- amorphous InGaZnO4, O vacancy (charge +1; the missing O was bonded to 3 In and 1 Zn; nearest metals Zn at 1.8 Å, In at 2.0 Å, In at 2.3 Å, In at 2.5 Å and Ga at 3.6 Å): HSE06 on r²SCAN geometries (remark: not checked against measurements; a learned potential made the glass; this form is never the stable one in HSE06) In, Ga and H hyperfine-induced ESR width (SD of the full spectrum about its centre) 123.1 mT, square root of the second central moment of the full EPR spectrum due to In, Ga and H hyperfine interactions without the nucleus contributing most 34.4 mT, spin-density participation ratio normalised to a cell of about 170 atoms 0.062